Calculated properties

LDA predicts that gadolinium and silicon co-doped monoclinic HfO2 (P21/c) on 12.5% and 6.25% of cation sites respectively, with 3.12% of O sites vacant for charge compensation (cell and ions relaxed to zero stress, single Hf26Gd4Si2O62 SQS cell) (remark: not checked against measurements; the polar phase is strongly distorted) has an E − E_Pca2_1 of -10.0 meV per formula unit.
r²SCAN on a learned potential's geometries predicts that an added helium atom in amorphous TiN (ensemble average over cells) (remark: a learned potential made the glass; too high, as those sites weren't relaxed in DFT) has a median of the other sites' energies referenced to the most stable site of 1.54 eV.
DD-PBE0 on HSE06 geometries gives a defect pair of sodium in an interstitial position and a boron dopant on a silicon site in alpha-quartz silicon(IV) oxide (charge +1, spin 1/2, about C1 symmetry, nucleus: O with 1 B at 1.36 Å and 1 Si at 1.61 Å, 2.8 Å from the atom with the most spin) (remark: not fully relaxed) an isotropic hyperfine parameter a for ¹⁷O of -2.94 MHz, a ¹⁷O anisotropic HFCC A_aniso (A∥ = A_iso + 2A_aniso) of -2.62 MHz, a ¹⁷O quadrupole coupling constant of -6.43 MHz and a Voronoi spin population of the atom of 0.012 electrons.
r²SCAN + T-matrix and Boltzmann transport gives Sc on C's site in 4H-SiC (space group P63mc) (4H polytype, hexagonal (h) C site, charge +3, 2 unpaired electrons, Sc relaxed off the site, like an interstitial beside a vacancy, no free-carrier scattering, 1e20 defects/cm³, averaged over directions) (remark: this method missed its lab check on dopants that give free carriers; leaves out scattering by the defect's spin or reorientation) a κ_lat at room temperature with the defects modeled as pure mass disorder of 276 W/m-K.
PBEsol (partly with r²SCAN force constants) + T-matrix and Boltzmann transport predicts that Mg on Hf's site in monoclinic HfO2 (space group P21/c) (charge +1, 1 unpaired electron, no free-carrier scattering, averaged over directions) (remark: the same calculation in r2SCAN missed its lab check on dopants that give free carriers; the defect's scattering is probably a little low; leaves out scattering by the defect's spin or reorientation; the host's anharmonic force constants fit less well than usual; rough, as a distortion around the defect is nearly unstable) has a defect concentration for a 10% reduction in lattice thermal conductivity at room temperature of 1.2e+19 cm⁻³ and a defect concentration for a 50% reduction in lattice thermal conductivity at room temperature of 1.9e+20 cm⁻³.
HISS predicts that a technetium dopant on an aluminum site in alpha-aluminum(III) oxide (total magnetic moment 2 μB for q = 0 and 1 μB for q = -1) has a generalised configuration coordinate offset ΔQ between the 0 and -1 charge states of 1.02 amu^½ Å and a maximum displacement of any atom between the q = 0 and q = -1 geometries of 0.09 Å.
HSE06 gives a gold dopant on a zirconium site in monoclinic zirconium(IV) oxide (space group P21/c, #14) (total magnetic moment 0 μB for q = -1 and 1 μB for q = -2) (remark: such energies were too low in their lab check) a vertical emission energy for radiative electron capture at charge state -1 of 0.64 eV and a vertical defect-to-conduction-band transition energy, initial charge -2 of 3.30 eV.
r²SCAN ΔSCF on r²SCAN+rVV10 geometries gives a Si atom (in Cl2HSi; bonded to H and 2 Cl, and to O of the surface) of reacted SiHCl3 (split into Cl2HSi (on O and Ti) and Cl (on Ti)) on bare TiO2 anatase (101) surface (surface coverage 0.86 nm⁻²) (remark: its lab check passed, but had no case like this; other products may be lower) a Si 2p3/2 core-level binding energy (CLBE, from the surface's pre-adsorption vacuum level, aligned to one measured peak) of 108.20 eV.
RPBE on r²SCAN geometries gives one impact of a neutral 25 eV Ar atom on clean (0001) surface of ruthenium (normal incidence, impact line 1.49 Å from one top Ru atom and 1.54 Å from another top Ru atom, slab at 0 K, at peak force on the projectile) (remark: not checked against measurements; one trajectory, not a mean) a potential energy V (zero for the slab at rest with the projectile far away) of 17.12 eV.
r²SCAN+rVV10 gives interstitial W in stibnite Sb2S3 (space group Pnma) (remark: this charge state isn't settled) a dNN(W–S) at q = +6 of 2.17 Å, a dNN(W–S) at q = +5 of 2.18 Å, a dNN(W–S) at q = +3 of 2.42 Å, a dNN(W–S) at q = 0 of 2.15 Å, a dNN(W–S) at q = -1 of 2.23 Å and a dNN(W–S) at q = -4 of 2.32 Å.
HSE06 ΔSCF on r²SCAN+rVV10 geometries predicts that a Si atom (bonded to 3 Cl and Si, and to N of the surface; one of 2 alike) of intact adsorbed Si2Cl6 on bare β-Si3N4(0001) (coverage 0.67 per nm²) (remark: not checked against measurements; the surface is metastable, as it has a lower form; partly dissociated, with a bond stretched by over 18%; at best metastable, as a reacted form is lower) has a Si 2p3/2 BE shift (reference: Si attached to Si and 3 Cl in Si2Cl6 vapor) of -1.42 eV.
r²SCAN gives a defect pair of a nitrogen dopant on an oxygen site and a calcium dopant on a gallium site in β-gallium sesquioxide (charge +3, at a 6-fold site of Ga and a 3-fold site of O, C1 symmetry, atom: the defect's N, with 2 O as neighbours) an on-site force constant along the stiffest axis (all other atoms fixed) of 38.2 eV/Å², a second-largest eigenvalue of the single-atom Hessian (all other atoms frozen) of 29.2 eV/Å² and an on-site force constant along the softest direction (all other atoms fixed) of 6.72 eV/Å².
PBEsol predicts that the band of the umbrella of SiH3 bonded to C (one mode per cell) at the reacting site after the step Si2H6(g) → SiH3* + SiH3* (at the two atoms of one dimer (bare Si and bare C)) on otherwise H-passivated Si(001)-(2×1) surface (in-plane cell area of 2.4 nm²) (remark: not checked against measurements; the product may have lower forms; rough, from few k-points) has an infrared band strength per cell, summed over the two in-plane axes of 42 km/mol.
r²SCAN predicts that an O atom (neighbours Zn at 1.93 Å (which has 4 O), Zn at 2.01 Å (5 O), In at 2.11 Å (6 O), Zn at 2.23 Å (4 O); 3.99 Å from the defect) at interstitial H (charge -1; as H on metal; nearest metals Zn at 1.5 Å, Zn at 1.8 Å, Zn at 2.1 Å, Zn at 2.7 Å and Zn at 3.1 Å) in a-In-Zn-O (cation ratio In:Zn = 1:3) (remark: such values missed their lab check; a learned potential made the glass; usually not the lowest form at this charge) has a ¹⁷O quadrupolar coupling constant C_Q of 2.13 MHz and an EFG asymmetry parameter η of 0.43.
LAK on r²SCAN geometries predicts that an In atom (bonded to 5 O; 2.79 Å from the defect) at an O vacancy (charge 0; the missing O was bonded to 3 In; nearest metals In at 1.6 Å, In at 2.2 Å, In at 2.6 Å, In at 2.8 Å and Ga at 3.0 Å) in a-In-Ga-O (cation ratio In:Ga = 3:1) (remark: such values missed their lab check, which had only other elements; a learned potential made the glass) has a ¹¹⁵In quadrupolar coupling constant C_Q of 196 MHz.
rev-vdW-DF2 gives the band of the Ti-Cl stretch of Cl bonded to Mo and Ti (one mode per cell) at the reacting site after the step TiCl2* → TiCl* + Cl* (earlier: TiCl4 dissociates at its bond to Cl, then the fragment gives Cl to the face) on bare Mo(110) (1.1 nm² cell) (remark: such values missed their lab check in r2SCAN+rVV10; the product may have lower forms) a harmonic wavenumber of 324 cm-1.
r²SCAN+rVV10 predicts that one Ne atom in amorphous HfAl2O5 (at one cell's bottleneck, in a ring of 2 Al, 2 Hf and 4 O atoms, centred 1.65 Å from the nearest atom of the undisturbed glass, closest contact Ne to Al 2.15 Å) (remark: a learned potential made the glass) has a distance covered in the barrier-crossing hop of 4.7 Å, a net displacement of the most displaced host atom in the barrier-crossing event of 0.2 Å, a saddle-point energy of that single hop relative to its higher-energy endpoint (lower-precision settings) of 1.84 eV and a migration energy Em for that individual jump from its deeper side, computed with coarser settings of 2.31 eV.
HSE06-D3(BJ)//r²SCAN+rVV10 predicts that the reaction Mg* + 2 F* + iPrOH(g) → Mg vacancy + MgF(OiPr)(g) + HF(g) at a top Mg atom (originally bonded to 5 F) on MgF2(110) facet (surface area of 1.58 nm² per cell) (remark: r2SCAN+rVV10 missed its lab check on which materials etch) has a total reaction energy per atom removed of 6.57 eV.
RPBE on rescaled r²SCAN geometries gives the substitutional Ti-Ti pair on Rh sites in elemental rhodium (Rh) (space group Fm-3m, #225) (2.89 Å pair in a 108-site cell, parent sites 2.69 Å apart, 4 host atoms common to both first shells) (remark: the same calculation in r2SCAN missed its lab check on indium's pairs in Cu and Ag; the interaction reaches far, so further shells and periodic images may matter) a binding energy (positive for attraction) of -0.350 eV.
RPBE//rev-vdW-DF2 predicts that CH3CH2I(a) → CH3CHI(a) + H(a) on Ir(111) precovered with 1.9 hexafluoroacetylacetonato ligands/nm² (1.61 nm² cell, hfac: hexafluoroacetylacetonate) (remark: the reactant is unbound in this method, so this means little) has a reaction barrier measured from the adsorbed reactant of 1.02 eV.
G0W0@ωB97X-D3(BJ)//ωB97X-D3(BJ) predicts that gaseous BH3(py) (name: trihydrido(pyridine)boron) (remark: not checked against measurements) has a binding energy of occupied level 14, counted from the highest, with levels of like energy grouped of 21.6 eV, a binding energy of occupied level 15, counted from the highest, with levels of like energy grouped of 25.2 eV, a binding energy of occupied level 16, counted from the highest, with levels of like energy grouped of 26.3 eV and a binding energy of occupied level 17, counted from the highest, with levels of like energy grouped of 30.5 eV.
rev-vdW-DF2 gives *AlClF → *AlF + *Cl on Ni2Al3(10-11) (Al-terminated) (remark: this method puts whole depositions too far uphill) a reaction energy relative to isolated adsorbed species, without coadsorbate interactions of -0.42 eV.
PBEsol on HSE06 geometries predicts that Be on Al's site next to S on N's site in wurtzite AlN (space group P63mc) (charge +1, spin 1/2, about Cs symmetry, nucleus: N with 4 Al at 1.89 to 1.90 Å, 2.89 Å from the atom with the most spin, mean of 2 alike) has a ¹⁴N isotropic hyperfine coupling constant of 2.50 MHz, a dipolar hyperfine coupling T of ¹⁴N (A∥ = A_iso + 2T) of 3.04 MHz, a quadrupolar coupling constant CQ for nitrogen-14 of 0.32 MHz and a Voronoi spin population of the atom of 0.057 electrons.
r²SCAN+rVV10//rev-vdW-DF2 gives atomic O adsorbed on Ru/Si-terminated CsCl-type RuSi(110) precovered with 10.3 O per nm² (in-plane cell area 0.97 nm²) (remark: the same calculation in rev-vdW-DF2 missed its lab check on clean surfaces; the surface itself rearranges; the layer rearranges into a lower form than its reference; may include a further rebuilding of the surface) a formation energy relative to H2O(g) and H2(g) of -0.62 eV and a shift in adsorption energy vs. the clean surface (positive if weaker) of -0.32 eV.